DFT results

transition state for the gas-phase protolysis reaction MoF6 + HI → MoF5I + HF, singlet PES / ωB97X-D3(BJ) / Mo-F distance (breaking bond): 2.03 Å / Mo-F Mayer bond order (breaking bond): 0.59 / H-I distance (breaking bond): 1.75 Å / H-I Mayer bond order (breaking bond): 0.67 / Mo-I distance (forming bond): 3.01 Å / Mo-I Mayer bond order (forming bond): 0.76